Computed values

According to HSE06 on r2SCAN geometries, an O atom (bonded to 2 In and 1 Ga; 3.48 Å from the defect) at an O vacancy (charge 0; the missing O was bonded to 2 In and 1 Zn; nearest metals In at 1.3 Å, In at 2.2 Å, Zn at 2.8 Å, Ga at 3.2 Å and In at 3.5 Å) in amorphous oxide with a metal composition of In:Ga:Zn = 3:1:1 (remark: such values missed their lab check; a learned potential made the glass; includes a lasting rearrangement of the glass) has a quadrupole coupling C_Q of ¹⁷O of 4.72 MHz.
According to LAK on r2SCAN geometries, an O atom (bonded to 2 Ga and 1 Zn; 2.72 Å from the defect) at interstitial H (charge -1; as H on metal; nearest metals Ga at 1.6 Å, Ga at 3.3 Å, Zn at 3.5 Å, Zn at 3.5 Å and Ga at 3.6 Å) in reduced-density amorphous InGaZnO4 (ρ = 4.75 g cm⁻³) (remark: such values missed their lab check; a learned potential made the glass; usually not the lowest form at this charge; includes a lasting rearrangement of the glass) has a quadrupole coupling C_Q of ¹⁷O of 5.25 MHz.
At the r2SCAN level, an O atom (bonded to 3 Ga; 2.64 Å from the defect) at an O vacancy holding one H (charge +1; as H on metal; the missing O was bonded to 3 Ga; nearest metals Ga at 1.9 Å, Ga at 2.1 Å, Ga at 2.3 Å, In at 3.0 Å and Ga at 3.4 Å) in amorphous In-Ga oxide (In:Ga = 1:5) (remark: such values missed their lab check; a learned potential made the glass) shows a quadrupole coupling C_Q of ¹⁷O of 6.12 MHz and a field-gradient asymmetry η of 0.30.
According to r2SCAN, an O atom (bonded to 1 In, 2 Ga and 1 Zn; 2.51 Å from the defect) at an O vacancy holding two H (charge 0; as two H on metals; the missing O was bonded to 2 In and 2 Ga; nearest metals Ga at 1.7 Å, Ga at 2.2 Å, In at 2.4 Å, In at 2.4 Å and Zn at 3.6 Å) in amorphous oxide with a metal composition of In:Ga:Zn = 4:2:3 (remark: such values missed their lab check; a learned potential made the glass; the sign means little, as η is near 1) has a quadrupole coupling C_Q of ¹⁷O of 2.62 MHz and a field-gradient asymmetry η of 0.95.